Calculations on the C1 Hf3 N2 Nb1 (010) surface (space group Imm2) (11.3 Å slab) with WC yield a work function φ of 3.3 eV. Calculations on a two-dimensional crystal of Re1 Se4 Zr1 (space group C2/m) (2 layers thick) with r²SCAN+rVV10 yield a work function φ of 5.6 eV. With r2SCAN meta-GGA, we obtain for the N1 Sc2 Zn1 (001) surface (space group Cmcm) (13.3 Å slab) a work function φ of 3.5 eV. With GAM, we obtain for the Au1 Ba1 Ni1 P1 (101) surface (space group P4/nmm) (11.0 Å slab) a work function φ of 2.9 eV.